Q: What does DD-RSH-CAM give for interstitial K in HfZrO4 [P21] (an ordered alloy)?
A: The nearest-neighbor K-O distance (charge state +1) is 2.28 Å and the nearest-neighbor K-O distance (charge state 0) is 2.29 Å.

Task: estimate the HSE06 result for a K interstitial defect in macedonite (lead(II) titanate).
Answer: nearest-neighbor K-O distance (charge state +1) 2.41 Å and nearest-neighbor K-O distance (charge state 0) 2.42 Å

Q: What does HSE06 give for a K interstitial defect in zircon-type hafnium(IV) silicate (remark: this charge state isn't settled)?
A: The nearest-neighbor K-O distance (charge state -3) is 2.18 Å.